Simulation summary

Within r2SCAN molecular dynamics, the recoil ejection of S from the surface of S-modified Cu(111) (13.7 S nm⁻² added to the bare surface) (kick along the outward normal to the S atom, which has 4 S-Cu bonds to the surface and is outermost, 0.66 nm² cell at 0 K, one trajectory after a recoil of 7.492 eV) is found to have an outward z-displacement of S at time 127.1 fs of 3.54 Å.

The recoil ejection of S from the surface of S-modified Mo(110) (3.6 S nm⁻² added to the bare surface) (kick along the outward normal to the S atom, which has 4 S-Mo bonds to the surface and is outermost, 0.84 nm² cell at 0 K, one trajectory after a recoil of 7.057 eV) was studied in r2SCAN molecular dynamics, where its outward z-displacement of S at time 8.44 fs equals 0.53 Å, its outward z-displacement of S at time 18.48 fs equals 1.06 Å, its outward z-displacement of S at time 31.91 fs equals 1.58 Å, its outward z-displacement of S at time 47.54 fs equals 2.02 Å, its outward z-displacement of S at time 71.92 fs equals 2.53 Å and its outward z-displacement of S at time 101.64 fs equals 3.00 Å.